optB88-vdW//r²SCAN+rVV10 run on OH-terminated a-WO3 (4.1 OH/nm²) as a model for tungsten native oxide, reaction BuPO3H2 → O2P(OH)Bu* + H* (by O-H scission; BuPO3H2 = butylphosphonic acid), surface cell area 1.46 nm² (remark: not checked against measurements; one patch of a glass that a learned potential made; the product is barely a minimum) finished: reaction energy with the products still adsorbed, referenced to the separated reactants = -1.27 eV
rev-vdW-DF2 run on SiHF2(a) → SiHF(a) + F(a) on the Mo(321) facet (remark: not checked against measurements) finished: energy change of the surface reaction, each species adsorbed on its own = -0.65 eV
r²SCAN+rVV10 run on clean Ru(0001), reaction Hf(NO3)4 → HfN4O12* (with its ring open) at a full inhibitor layer of acetic acid (bound by AcOH → C2H3O2* + ½ H2; 7.6 per nm²), surface cell area 1.57 nm² (remark: not checked against measurements; a product has no bond to the surface, and might desorb; includes a rearrangement of the surface; the inhibitors move aside, over an unknown barrier) finished: reaction energy with the products still adsorbed, referenced to the separated reactants = -2.20 eV
optB88-vdW//rev-vdW-DF2 run on dissociation of adsorbed NbF into adsorbed Nb and F on Si-terminated NbSi2(10-12) (remark: this method puts whole depositions too far uphill; the surface itself rearranges) finished: energy change of the surface reaction, each species adsorbed on its own = 0.85 eV
optB88-vdW//r²SCAN+rVV10 run on hydroxylated monoclinic ZrO2(-111), with 4.5 bridging OH per nm², reaction O-H* + MoO2Cl2 → O-MoO2Cl* + HCl at a full inhibitor layer of butanal (bound by butanal + H* → C4H9O*; 3.0 per nm²), less one molecule per cell,, 1.33 nm² cell (remark: not checked against measurements; other bonds change too) finished: reaction energy from the separated reactants to the separated products = -0.74 eV
r²SCAN+rVV10//rev-vdW-DF2 run on the reaction CH3CH2CH* → CH3CH2C* + H* on Rh(111) (remark: not checked against measurements; the slab's lower magnetic state isn't used) finished: energy change of the surface reaction, each species adsorbed on its own = -0.83 eV
HSE06-D3(BJ)//r²SCAN+rVV10 run on amorphous Si3N4 surface with 4.3 F/nm² and 4.3 NH/nm², etch step (*N)2SiF2 + FNO(g) → (*N)SiF3 + *N(NO) (FNO breaking the Si-N back bond; once the site has reacted with 1 HF), Si center, neighbors before reaction F (1.58 Å), F (1.58 Å), N (1.72 Å) and N (1.74 Å), scission of the 1.72 Å bond, 1.16 nm² cell (remark: not checked against measurements; its edge-sharing tetrahedra may be unusually reactive; one patch of a glass that a learned potential made; one site of one small amorphous model; the surface is metastable, as it has a lower form) finished: E(product) − E(separated reactants) = -1.16 eV
optB88-vdW//rev-vdW-DF2 run on reaction Si(CH3)(N(C(CH3)(NCH(CH3)2))(CH(CH3)2))* → iPr-amd* + SiCH3* on Cu(111), iPr-amd: N,N'-diisopropylacetamidinate (remark: not checked against measurements) finished: energy change of the surface reaction, each species adsorbed on its own = 0.30 eV
ωB97M-V//r²SCAN+rVV10 run on amorphous SiO2 with 4.1 OH per nm², reaction O-H* + Ru(EtCp)2 → O-Ru(EtCp)* + EtCpH (Ru(EtCp)2 = bis(ethylcyclopentadienyl)ruthenium) at a full inhibitor layer of benzotriazole (bound by benzotriazole + OH* → C6H4N3* + H2O; 2.1 per nm²), 1.45 nm² cell (remark: not checked against measurements; one patch of a glass that a learned potential made; the separated products may be too high; the slab has a lower form) finished: reaction energy from the separated reactants to the separated products = 1.91 eV
r²SCAN+rVV10 run on Si-rich a-SiN:H with 13 at.% H (Si52N56H16 model), reaction Si-H + HF → Si-F + H2 of one molecule with one Si-H bond, mean of representative bonds, n = 3 (remark: this method missed its lab check on reaction energies; the glass is a bond-switching model) finished: E_products − E_reactants (free molecule and empty glass as reactants, byproduct removed to the gas phase) = -1.43 eV
RPBE//r²SCAN+rVV10 run on clean germanium-terminated silicon (001) surface, 2×1, reaction Sn (adatom) + Ge (top layer) → Sn (top layer) + Ge (adatom) (an adatom's exchange into the top layer), 2.36 nm² supercell (remark: not checked against measurements) finished: reaction energy = 0.39 eV, E_rxn to the product, at the best site located = 0.21 eV
r²SCAN+rVV10 run on glassy Si2N2O, reaction Si-O + HBr → Si-Br + H-O of one molecule with one Si-O bond, at a typical Si–O–Si linkage of 145°, breaking bond 1.6 Å, target Si bonded to 3 O and 1 N, leaving O to 2 Si (remark: this method missed its lab check on reaction energies; a learned potential made the glass; other bonds change too; the attacked bond doesn't fully break) finished: ΔE_r with respect to the isolated gas molecule and the empty glass host (exothermic if < 0) = 2.34 eV
ωB97M-V//r²SCAN+rVV10 with a CCSD(T) cluster correction run on Si(110), with one H on each top Si atom, reaction Si-H* + Si2H6 → Si-SiH2(SiH3)* + H2, 1.25 nm² cell (remark: not checked against measurements) finished: reaction energy with the products still adsorbed, referenced to the separated reactants = -0.27 eV, reaction energy from the separated reactants to the separated products = -0.21 eV, energy of desorption of the volatile product = 0.06 eV
optB88-vdW//rev-vdW-DF2 run on the reaction cyclo[C(CH2CH3)(SiI)CHCHCHCH]* → cyclo[C(CH2CH3)(Si)CHCHCHCH]* + I* on Ni/Si-terminated NiSi(111) (remark: not checked against measurements) finished: energy change of the surface reaction, each species adsorbed on its own = -0.62 eV
r²SCAN+rVV10//rev-vdW-DF2 run on reaction Ti(N(CH3)2)* → Ti(CH3NCH2)* + H* on Si/Ti-terminated C54-TiSi2(131) (axes a < b < c) (remark: this method puts whole depositions too far uphill) finished: energy change of the surface reaction, each species adsorbed on its own = 0.29 eV
HSE06-D3(BJ)//r²SCAN+rVV10 run on AlN(11-20) surface without adsorbates, reaction Ga (adatom) + Al (top layer) → Ga (top layer) + Al (adatom) (an adatom's exchange into the top layer), 1.07 nm² supercell (remark: not checked against measurements) finished: reaction energy = 1.78 eV
r²SCAN+rVV10 run on a-TiO2 with an OH site density of 4.1 sites/nm², reaction O-[C5H13O2Si]* + HfCl4 → O-HfCl3* + [C5H13O2Si]Cl* at a full inhibitor layer of trimethoxy(propyl)silane (bound by Si(nPr)(OMe)3 + H* → SiC5H13O2* + CH4O; 2.0 per nm²), surface cell area 1.46 nm² (remark: not checked against measurements; one patch of a glass that a learned potential made) finished: reaction energy with the products still adsorbed, referenced to the separated reactants = -0.58 eV
r²SCAN+rVV10 run on clean TiN(100) surface, reaction toluidine → C7H8N* + H* (by N-H scission, with the H going to the surface's N; toluidine = p-toluidine), surface cell area 1.16 nm² (remark: not checked against measurements) finished: reaction energy with the products still adsorbed, referenced to the separated reactants = -0.82 eV
HSE06-D3(BJ)//r²SCAN+rVV10 run on a-HfO2 with an OH site density of 6.7 sites/nm², reaction O-H* + Hf(NMe2)4 → O-Hf(NMe2)3* + HNMe2 (Hf(NMe2)4 = tetrakis(dimethylamido)hafnium) at a full inhibitor layer of (diethylamino)trimethylsilane (bound by SiMe3(NEt2) + H* → SiC3H9* + C4H11N; 2.5 per nm²), less one molecule per cell,, surface cell area 1.19 nm² (remark: not checked against measurements; includes a rearrangement of the surface; one patch of a glass that a learned potential made) finished: reaction energy from the separated reactants to the separated products = -1.65 eV
RPBE//rev-vdW-DF2 run on reaction Ir(C2H4)2(acac)* + O* → Ir(C2H4)2* + CH3C(O)2CHC(CH3)O* on Ir(211), acac: acetylacetonate (remark: this method puts whole depositions too far uphill) finished: energy change of the surface reaction, each species adsorbed on its own = -1.11 eV
r²SCAN on r²SCAN+rVV10 geometries run on amorphous SiN:H containing 20 at.% hydrogen (modeled as Si44N62H26), reaction Si-H + HBr → Si-Br + H2 of one molecule with one Si-H bond, one typical site, r(Si–H) = 1.47 Å, CN of attacked Si = 1 H + 3 N, CN of leaving H = 1 Si (remark: the same calculation in r2SCAN+rVV10 missed its lab check on reaction energies; the glass is a bond-switching model) finished: E_products − E_reactants (free molecule and empty glass as reactants, byproduct removed to the gas phase) = 0.61 eV
rev-vdW-DF2 run on reaction Al(N(CH3)2)(dmap)* → Al(N(CH3)2)* + dmap* on Al/Ni-terminated NiAl(110), dmap: 1-dimethylamino-2-propoxide (remark: this method puts whole depositions too far uphill) finished: energy change of the surface reaction, each species adsorbed on its own = 1.14 eV
r²SCAN+rVV10 run on FSG (SiOF) with 7 at.% F (modeled as Si36F8O68), reaction Si-O + H2O → Si-OH + H-O of one molecule with one Si-O bond, one bond chosen as representative, 1.63 Å long, coordination 4 O at the attacked Si and 2 Si at the leaving O, angle at that O 130° (remark: this method missed its lab check on reaction energies; the glass is a bond-switching model) finished: ΔE_r with respect to the isolated gas molecule and the empty glass host (exothermic if < 0) = 0.24 eV
r²SCAN on r²SCAN+rVV10 geometries run on amorphous hydrogenated silicon carbonitride (a-SiCN:H) containing 21 at.% hydrogen (Si46N32C26H28 model), reaction Si-H + H2O → Si-OH + H2 of one molecule with one Si-H bond, Si–H 1.49 Å, one bond taken as typical, target Si bearing 1 H, 1 N and 2 C, outgoing H linked to 1 Si (remark: the same calculation in r2SCAN+rVV10 missed its lab check on reaction energies; the glass is a bond-switching model; other bonds change too; this glass's gap and easiest reactions may be those of defects) finished: E_products − E_reactants (free molecule and empty glass as reactants, byproduct removed to the gas phase) = -0.84 eV
rev-vdW-DF2 on r²SCAN+rVV10 geometries run on amorphous SiBCN with 8 at.% H (Si28B24N54C8H10 model), reaction B-C + NH3 → B-NH2 + H-C of one molecule with one B-C bond, at one representative 1.55 Å B–C bond, attacked B coordinated by 2 N and 1 C, leaving C by 2 B and 2 Si at 99°, 111° and 118° to that bond (remark: the same calculation in r2SCAN+rVV10 missed its lab check on reaction energies; the glass is a bond-switching model; this glass's gap and easiest reactions may be those of defects) finished: ΔE_r with respect to the isolated gas molecule and the empty glass host (exothermic if < 0) = 0.05 eV
HSE06-D3(BJ)//r²SCAN+rVV10 run on hydrogen-passivated Si0.5Ge0.5(100)-(2×1) surface with a single H on every dimer atom, reaction Si-H* + Si2H6 → Si-SiH2(SiH3)* + H2, surface cell area 1.22 nm² (remark: not checked against measurements; one random arrangement of the alloy; other bonds change too) finished: reaction energy with the products still adsorbed, referenced to the separated reactants = -0.54 eV, reaction energy from the separated reactants to the separated products = -0.51 eV, energy of desorption of the volatile product = 0.04 eV
r²SCAN+rVV10//rev-vdW-DF2 run on bond cleavage in CH3CH2CH2* yielding CH3CH2CH* + H* on ε-TaN(10-11) terminated by N atoms (remark: not checked against measurements) finished: energy change of the surface reaction, each species adsorbed on its own = -0.54 eV
optB88-vdW//r²SCAN+rVV10 run on clean Co(0001), reaction [C2H3O2]* + HfCl4 → Cl* + [C2H3O2]HfCl3* at a full inhibitor layer of acetic acid (bound by AcOH → C2H3O2* + ½ H2; 6.8 per nm²), less one molecule per cell,, surface cell area 1.47 nm² (remark: not checked against measurements) finished: reaction energy with the products still adsorbed, referenced to the separated reactants = -2.25 eV
RPBE//rev-vdW-DF2 run on formation of Al(Me-amd)(C2H5)* and C2H5* from Al(Me-amd)(C2H5)2* at the Al/Sc-terminated (111) surface of Al3Sc, Me-amd: N,N'-dimethylacetamidinate (remark: this method puts whole depositions too far uphill) finished: energy change of the surface reaction, each species adsorbed on its own = -0.44 eV
rev-vdW-DF2 run on elementary step CH3C(CH2)CH2* → CH3C(CH)CH2* + H* at the Al/Rh-terminated (110) surface of RhAl (remark: not checked against measurements) finished: energy change of the surface reaction, each species adsorbed on its own = 0.35 eV
r²SCAN+rVV10 run on glassy In2O3, reaction In-O + H2O → In-OH + H-O of one molecule with one In-O bond, mean of representative bonds, n = 3 (remark: this method missed its lab check on reaction energies; a learned potential made the glass; the search is unsure in glasses with a metal; many such bonds gave no path; at some sites the attacked bond doesn't fully break; at some sites it includes a lasting rearrangement of the glass) finished: ΔE_r with respect to the isolated gas molecule and the empty glass host (exothermic if < 0) = 0.56 eV
r²SCAN+rVV10 run on organosilicate glass (SiCOH) in porous form (methyl:Si = 2:3, cell formula Si27C18O45H54), reaction Si-CH3 + HF → Si-F + CH4 of one molecule with one Si-CH3 bond, at one 1.84 Å bond picked for a low transition state, with the attacked Si bonded to O at 1.62, O at 1.62, O at 1.63 and C at 1.84 Å, and the leaving C to H at 1.09, H at 1.09, H at 1.10 and Si at 1.84 Å at angles of 110°, 111° and 111° to the bond (remark: this method missed its lab check on reaction energies; the glass is a bond-switching model) finished: E_products − E_reactants (free molecule and empty glass as reactants, byproduct removed to the gas phase) = -1.61 eV